Calculated properties

Task: estimate the rev-vdW-DF2 result for the reaction Mo((CH3)3CNH)((CH3)3CN)(NH)* → Mo((CH3)3CNH)((CH3)3CN)N* + H* on Mo/N-terminated β-Mo2N(001).
Answer: N-H distance in the transition state (breaking bond) 1.41 Å, magnitude of the transition state's imaginary frequency (rigid slab) 1266 cm-1, net Bader charge on the adsorbate in the transition state -1.09 e and zero-point correction to the forward barrier -0.17 eV

Task: estimate the rev-vdW-DF2 result for the reaction CH3CH(CH3)NH2* → CH3CH(CH3)NH* + H* on Al-terminated Ni2Al3(10-11).
Answer: N-H distance in the transition state (breaking bond) 1.53 Å, magnitude of the transition state's imaginary frequency (rigid slab) 1246 cm-1, net Bader charge on the adsorbate in the transition state -0.90 e and zero-point correction to the forward barrier -0.24 eV

Q: What does rev-vdW-DF2 give for the reaction NH3* → NH2* + H* on Si-terminated NbSi2(10-12) precovered with 5.9 N per nm² (1.53 nm² cell) (remark: the layer has a lower arrangement that the search missed; the surface itself rearranges; counts from the reactant's rearranged layer; the top may be too high, as its layer is in a higher form than the reactant's)?
A: The N-H distance in the transition state (breaking bond) is 1.48 Å, the magnitude of the transition state's imaginary frequency (rigid slab) is 1342 cm-1, the net Bader charge on the adsorbate in the transition state is -0.54 e and the zero-point correction to the forward barrier is -0.20 eV.